{"formula": "Nb5WC3", "sg": "P3m1", "case": "Ta substituting for W, 1 in 4", "xc": "PET-OMat-S (machine-learned potential)", "ΔE_sub [eV]": -0.90}
{"formula": "(001) Al7NiTi4 surface", "sg": "Immm, No. 71", "case": "12.0 Å film", "xc": "PBEsol", "work function φ [eV]": 4.30}
{"formula": "Cd5MgSe4Te2", "sg": "P3m1, No. 156", "case": "phosphorus replacing selenium (PSe) (site 3 of 4), 1 in 12", "xc": "r2SCAN", "a [Å]": 4.389, "c-axis length [Å]": 21.77, "average bond length at the dopant site (4 nearest neighbors) [Å]": 2.509, "volumetric strain based on volume per atom [%]": -0.918}
{"formula": "(010) F8Ga2Ti surface", "sg": "C2/m, No. 12", "case": "3.4 Å film", "xc": "HSE06", "E_vac − E_VBM [eV]": 9.05}
{"formula": "(11-20) AlAs2B surface", "sg": "R3m, No. 160", "case": "7.3 Å film", "xc": "HISS", "electron affinity χ [eV]": 4.16}
{"formula": "HfO3Zr", "sg": "C2/m, No. 12", "xc": "MS-PBEl", "calculated electronic band gap [eV]": 0.00}
{"formula": "Ge5Si3", "sg": "Pm", "case": "Mn substituting for Si (site 2 of 3), 1 in 24", "xc": "HSEsol", "calculated largest spacing between adjacent energy levels near the Fermi level [eV]": 0.273, "maximum spin magnetic moment on a single atom [μ_B]": 4.120}
{"formula": "Ge5Si2C", "sg": "Pm", "case": "neutral C vacancy, 32-atom cell, from the pure elements", "xc": "r2SCAN+rVV10+SOC", "remark": "doubtful: it includes the strain energy of another functional's geometry", "formation energy E_f [eV]": -0.42}
{"formula": "MgAl11N8As4", "sg": "P3m1", "case": "far pair", "xc": "r2SCAN", "N(E) within ~0.4 eV of E_F [states/eV per atom]": 0.070, "pair binding energy (negative = bound) [eV]": -0.075}
{"formula": "(010) PtSiY2 surface", "sg": "Amm2, No. 38", "case": "4.0 Å film", "xc": "PET-OMAD-S (machine-learned potential)", "surface energy per unit area [J/m^2]": 1.26}
{"formula": "Al4As4GaN", "sg": "Cm, No. 8", "xc": "r2SCAN", "formation energy from the elements [eV/atom]": -0.58}
{"formula": "(010) alpha-ruthenium tetraphosphide surface", "sg": "P2_1/c, No. 14", "case": "9.3 Å film", "xc": "HSE06", "surface energy per unit area [J/m^2]": 1.95}